Simulation summary

orthorhombic NbW3 intermetallic (space group Immm, no. 71) / DFT-r2SCAN / magnetization M: 0.00 μB per atom
tetragonal Ta3Mo4Re intermetallic (space group P4/mmm, no. 123), spin-orbit: if heavy / Ziman's formula (on r2SCAN's electron-phonon coupling, with PBEsol's spin-orbit correction) / (1/ρ)(dρ/dT) of the phonon-limited resistivity at 300 K in r2SCAN with any SOC correction: 0.376 % per K
Ba2HfTiO6 (space group Fm-3m) / DFT-HSE06 / calculated energy band gap: 4.03 eV [measured: BaHf0.5Ti0.5O3 (alloy, amorphous): optical gap 4.6 eV (film, spectroscopic ellipsometry)]
monoclinic Al2Zn2SbAsTe2 (space group P2_1, no. 4) / DFT-r2SCAN / K0: 56 GPa